- Sn3Si2 (R-3m), at 0.5 GPa: PBEsol DOS within ~0.2 eV of E$_F$ 0.071 states/eV per atom